When CaMgF4 (No. 59) is calculated with DFT (PBE), the density is 3.195 g/cm³, the mean distance to the nearest neighbour is 2.165 Å, the lattice constant a is 3.825 Å, the lattice constant b is 5.248 Å, the lattice constant c is 7.271 Å and the mean distance from Mg to its 8 nearest neighbours is 2.219 Å.

We ran DFT-LDA on silver replacing magnesium (Ag_Mg) in antifluorite Mg2Ge (site fraction 1/32) (remark: doubtful: it includes the strain energy of another functional's geometry) and found that its substitution energy is 0.74 eV.

When a neutral gallium vacancy (V_Ga) (site 2 of 8) in Ga8Te3Se3S2 (No. 156) (supercell size: 48 atoms, reference: pure elements) is calculated with PBE+D3(BJ), the formation energy is 1.60 eV.

When InN (No. 216) is calculated with PET-MAD-S 1.6 (machine-learned potential), the bulk modulus is 139 GPa. In experiments on InN (wurtzite, P63mc), the bulk modulus is 144 GPa (X-ray diffraction).

When Hf2ZrN2 (No. 10) is calculated with DFT (PBE), the density of states within about 0.4 eV of the Fermi level is 0.388 states/eV per atom.

We ran GFN1-xTB (tight binding) on NbWMo2S8 (No. 25) and found that its density of states within about 0.4 eV of the Fermi level is 0.295 states/eV per atom.

We ran DFT (PBEsol) on Zn3CdS3Se (No. 8) and found that its formation energy is -0.71 eV per atom.

When MgGeN2 (No. 160) is calculated with DFT (PBEsol) (remark: doubtful: the gap is so narrow that the bands may be inverted), the hole mass (harmonic mean over directions) is 0.284 m_e.